First-principles data

PBEsol on HSE06 geometries gives a Sn–Al defect pair (Sn(Hf)–Al(Hf)) in baddeleyite-type HfO2 (charge 0, spin 1/2, about C1 symmetry, nucleus: O with 3 Hf at 2.03 to 2.16 Å, 2.92 Å from the atom with the most spin) (remark: a lower, rearranged state exists) a ¹⁷O hyperfine coupling (Axx + Ayy + Azz)/3 of -3.01 MHz, a ¹⁷O anisotropic hfi parameter (A∥ − a)/2 of -7.00 MHz, a nuclear quadrupole coupling constant of ¹⁷O of -0.98 MHz and a net unpaired spin inside the atomic Voronoi polyhedron of 0.044 electrons.